Calculated properties

initially bare Al(111), then modified (added Br: 1.2 per nm²), recoil ejection of Br from the surface, kick along the outward normal to the Br atom, which has 1 Br-Al bond to the surface and is outermost, 0.83 nm² cell at 0 K, one trajectory after a recoil of 3.66 eV / r2SCAN molecular dynamics / angle of departure from the surface normal as the recoiling BrAl comes clear 1 ° / lateral kinetic energy of BrAl as it clears the surface 0.00 eV / rotation-vibration kinetic energy of the BrAl fragment as it breaks free of the surface 0.81 eV / slab kinetic energy at the moment of BrAl escape 0.08 eV / largest displacement of any substrate atom when the BrAl fragment breaks free of the surface 0.23 angstrom
hydroxylated α-Al2O3(0001), with 15.3 bridging OH per nm², recoil ejection of Al from the surface, kick along the outward normal to the Al atom, which has 6 Al-O bonds to the surface and lies 1.76 Å below the highest atom, 1.37 nm² cell at 0 K, one trajectory after a recoil of 8.111 eV / r2SCAN molecular dynamics (remark: may be off, as the trajectory didn't conserve energy well) / angle of departure from the surface normal as the recoiling Al(OH)3 comes clear 15 ° / lateral kinetic energy of Al(OH)3 as it clears the surface 0.04 eV / rotation-vibration kinetic energy of the Al(OH)3 fragment as it breaks free of the surface 0.68 eV / slab kinetic energy at the moment of Al(OH)3 escape 1.71 eV / largest displacement of any substrate atom when the Al(OH)3 fragment breaks free of the surface 1.27 angstrom